{"formula": "a-InGaZnO₄ at a low density of 4.75 g/cm³", "case": "O atom (bonded to 1 In, 1 Ga and 2 Zn; 3.31 Å from the defect) at interstitial H (charge -1; as H on metal; nearest metals Ga at 1.7 Å, In at 2.0 Å, In at 2.4 Å, In at 3.2 Å and Ga at 3.4 Å)", "xc": "LAK on r2SCAN geometries", "remark": "such values missed their lab check; a learned potential made the glass; usually not the lowest form at this charge", "quadrupole coupling C_Q of ¹⁷O [MHz]": -2.24}